We ran GW (G0W0@HSE06) on TaSe2H in R3m (on the lattice of TaS2H) and found that its computed direct gap E_g,dir is 2.936 eV. When LiNaAl2S4 in I-4, no. 82 is calculated with HSE, the computed direct gap E_g,dir is 4.882 eV. We ran vdW-DF on Hf2GeS4Se2 in Cm, no. 8 (-0.5% uniaxial strain along [010]) and found that its computed direct gap E_g,dir is 0.508 eV. We ran WC on TiSiC2 in P3m1 (at 3 GPa) and found that its computed direct gap E_g,dir is 1.025 eV. When marcasite iron disulfide is calculated with mBJ, the computed direct gap E_g,dir is 2.232 eV. We ran HSE on InScAl3N5 in R3m, no. 160 and found that its computed direct gap E_g,dir is 2.743 eV. We ran r²SCAN0 on In2Ga3As2Sb3 in R3m, no. 160 and found that its computed direct gap E_g,dir is 0.513 eV. We ran sX-LDA on Na2H2ClF3 in Pm, no. 6 (+1.5% biaxial strain in the (001) plane) and found that its computed direct gap E_g,dir is 5.546 eV.